Simulation summary

| Crystal | System | Method | Remark | Result |
|---|---|---|---|---|
| missing germanium atom near the interface of pseudomorphic Si$_{0.75}$Ge$_{0.25}$ on Si(001) | 3.4 Å from interface 1 on the Si$_{0.75}$Ge$_{0.25}$ side, at a site with 2 Ge and 2 Si nearest neighbours | DFT-HSE06 | one site in one model; one charge is only metastable; includes a wider rearrangement of the stack; this method missed its lab check; includes rebonding | defect level above the Si$_{0.75}$Ge$_{0.25}$ VBM for a change of charge from +1 to 0 with atoms frozen in the initial-state geometry 0.10 eV; E$_{rel}$ (q: +1 → 0, after the vertical transition) 0.39 eV; 1D configuration coordinate offset ΔQ, charge states +1/0 24.8 amu^½ Å |
| •Ge≡Si3 dangling-bond center close to the SiO$_{2}$/relaxed Si$_{0.75}$Ge$_{0.25}$(001) interface | depth in Si$_{0.75}$Ge$_{0.25}$ = 0.6 Å, relative to interface 2 | DFT-HSE06 | one site in one model; this method failed its lab check on Si and SiC | defect level above the Si$_{0.75}$Ge$_{0.25}$ VBM for a change of charge from 0 to -1 with atoms frozen in the initial-state geometry 1.11 eV; E$_{rel}$ (q: 0 → -1, after the vertical transition) 0.40 eV; defect level above the Si$_{0.75}$Ge$_{0.25}$ VBM for a change of charge from -1 to 0 with atoms frozen in the initial-state geometry 0.19 eV; E$_{rel}$ (q: -1 → 0, after the vertical transition) 0.52 eV; 1D configuration coordinate offset ΔQ, charge states 0/-1 4.2 amu^½ Å |
| interstitial H near the interface of HfO2/SiO2 on Si0.75Ge0.25(001) strained to Si | 6.6 Å into the Si0.75Ge0.25 from interface 4, the lower (001) face of Si0.75Ge0.25 against SiO2, bonded to 2 Si at charge +1, bonded to 1 Si at charge -1 | DFT-HSE06 | one site in one model; a metastable level; this method missed its lab check | defect level above the Si$_{0.75}$Ge$_{0.25}$ VBM for a change of charge from +1 to 0 with atoms frozen in the initial-state geometry 0.81 eV; E$_{rel}$ (q: +1 → 0, after the vertical transition) 0.12 eV; defect level above the Si$_{0.75}$Ge$_{0.25}$ VBM for a change of charge from 0 to +1 with atoms frozen in the initial-state geometry 0.58 eV; E$_{rel}$ (q: 0 → +1, after the vertical transition) 0.11 eV; 1D configuration coordinate offset ΔQ, charge states +1/0 1.5 amu^½ Å |